crystal  symmetry  case  method  remark  result
aqueous conversion of [Bi(C2H5NO2)(OH)(H2O)3]²⁺ (distorted pentagonal pyramidal, singlet, ligand bound by 2 carboxyl O, protonated at amine N) to [Bi(C2H4NO2)(H2O)5]²⁺ (pentagonal bipyramidal, singlet, ligand bound by 1 amine N and 1 carboxyl O)  -  balanced by liquid water; ligand, in any protonation state: glycinate  ωB97M-V/SMD//B3LYP-D4 with no outer waters  not checked against measurements  standard Gibbs energy change at 25 °C 10.5 kJ/mol
splitting of chemisorbed AlCl4 into adsorbed AlCl3 and a chlorine adatom on Al-terminated RuAl(100)  -  -  harmonic transition-state theory on r²SCAN+rVV10//rev-vdW-DF2  the same calculation in rev-vdW-DF2 missed its lab check on barriers  log10 of the forward rate constant in s⁻¹ (200 °C) 9.8; log10 of the forward rate constant in s⁻¹ (300 °C) 10.4; log10 of the forward rate constant in s⁻¹ (400 °C) 10.7; log10 of the backward rate constant in s⁻¹ (300 °C, per site at unit coverages) 10.2
three-step thermal Rh ALD on Rh(111) (Rh(Me-amd)(CO)2 → O2 → NH3)  -  doses: 10 Pa for 2 s then 100 Pa for 10 s then 100 Pa for 10 s, with 5 s purges, Me-amd: N,N'-dimethylacetamidinate  a mean-field microkinetic model on r²SCAN+rVV10//rev-vdW-DF2 (worse than guessing on published processes)  this model missed its lab check; the model has no sink for the precursor's carbon, so any that stays limits growth; the slab's lower magnetic state isn't used; near this end, the cycles swing, perhaps falsely, and their mean is taken  lowest temperature of the ALD window (scanned from 50 to 400 °C) 300 °C
a-Si2N2O  -  reaction Si-N + H2O → Si-OH + H-N of one molecule with one Si-N bond, one scissile bond (1.87 Å) chosen for a low-lying product state, attacked Si centre bound to 1 O and 3 N, leaving-group N bound to 3 Si at 89° and 153° to the scissile bond  r²SCAN+rVV10  this method missed its lab check on reaction energies; a learned potential made the glass  reaction energy (from the free gas and the empty glass, negative if favourable) -1.98 eV
underdense amorphous InGaZnO4 of density 5.53 g/cm³  -  O atom (bonded to 1 In, 1 Ga and 1 Zn; 3.54 Å from the defect) at interstitial H (charge -1; as H on metal; nearest metals In at 1.7 Å, Zn at 2.7 Å, In at 2.7 Å, Zn at 3.9 Å and Ga at 3.9 Å)  HSE06 on r²SCAN geometries  such values missed their lab check; a learned potential made the glass; usually not the lowest form at this charge; includes a lasting rearrangement of the glass  quadrupole coupling C_Q of ¹⁷O 5.07 MHz
Pca2_1 Hf0.5Zr0.5O2 (111) slab in vacuum (3 cation layers)  -  both faces modified, each with 4 × (2 F replacing one O) per 45 Å² cell, Hf and Zr occupying alternate planes, polar along c  one-shot HSE06 on r²SCAN+rVV10 orbitals and geometries  not checked against measurements; it may have no barrier to the lower form; only metastable; the k-mesh can miss a band edge  ionisation energy (polarization's positive face) 10.25 eV; ionisation energy (polarization's negative face) 10.08 eV; electron affinity (polarization's positive face) 4.12 eV; electron affinity (polarization's negative face) 3.95 eV; theoretical band gap (counting any surface states) 6.13 eV
orthorhombic ZrSi2  Cmcm  exchange of a host Zr atom with a neighboring Zr vacancy, migration path of 3.64 Å, initial-to-final site vector (0, -0.21, -0.5) in crystal coordinates  r²SCAN + a wind-force scattering model  this method missed its lab check; another atom leaves its site on the way; its sign is often wrong in transition metals  electron-wind coefficient K, the wind's effective charge times the resistivity (negative if pushed along the electron flow) (current along the jump) 156 μΩ cm; electron-wind coefficient K, the wind's effective charge times the resistivity (negative if pushed along the electron flow) (current along b) 434 μΩ cm; electron-wind coefficient K, the wind's effective charge times the resistivity (negative if pushed along the electron flow) (current along c) -665 μΩ cm
porous organosilicate glass (SiCOH) with a CH3:Si ratio of 2:3 (Si27C18O45H54 model)  -  reaction Si-CH3 + HCl → Si-Cl + CH4 of one molecule with one Si-CH3 bond, transition state for one representative 1.83 Å Si–C bond, attacked Si coordinated by 3 O and 1 C, leaving C by 3 H and 1 Si at 110°, 110° and 112° to that bond  r²SCAN+rVV10  the glass is a bond-switching model  imaginary wavenumber with the rest of the glass held still 376 cm-1; distance from the attacked Si to the leaving C 2.15 Å; distance from the attacked Si to the molecule's Cl 2.58 Å; distance from the molecule's Cl to the transferred H 1.77 Å; distance from the leaving C to the transferred H 1.24 Å
amorphous SiBCN with 8% H (modelled as Si28B24N54C8H10)  -  reaction B-N + HF → B-F + H-N of one molecule with one B-N bond, at one 1.44 Å bond picked for a low transition state, with the attacked B bonded to 3 N, and the leaving N to 1 H, 1 B and 1 Si at angles of 116° and 118° to the bond  rev-vdW-DF2 on r²SCAN+rVV10 geometries  barely checked against measurements; the glass is a bond-switching model; this glass's gap and easiest reactions may be those of defects; probably about 0.2 eV too low, to judge by coupled cluster on molecules; the highest of 2 saddles; the attacked bond doesn't fully break  transition-state energy (relative to the free gas and the empty glass) -0.12 eV; activation barrier (from the molecule's lowest state beside the bond) 0.53 eV
amorphous In-Ga-Zn oxide (In:Ga:Zn = 5:1:3)  -  O atom (bonded to 2 In and 2 Zn at 1.99 to 2.20 Å), defect-free, quenched sample 3  HSE06 on r²SCAN geometries  such values missed their lab check; a learned potential made the glass  quadrupole coupling C_Q of ¹⁷O -1.73 MHz
the reaction Ir(MeCp)(cod)* → Ir(cyclo[CCH2CH2CHCHCH2CH2CH])(MeCp)* + H* on Ir(111) precovered with 1.2 (MeCp) per nm²  -  1.61 nm² cell, cod: 1,5-cyclooctadiene  RPBE//rev-vdW-DF2  the barrier may be too high, as the path starts above the reactants' lowest state; the reactant is unbound in this method, so this means little  activation barrier from the adsorbed reactant 2.35 eV
clean Mo(110) surface  -  reaction MoF6 → MoF4* + F* + F* (in which further bonds part too), A = 1.12 nm² per cell  r²SCAN+rVV10  -  Mo-F distance at the transition state (a bond that the reaction breaks) 2.06 Å; lower bound on the transition state's imaginary frequency 53 cm-1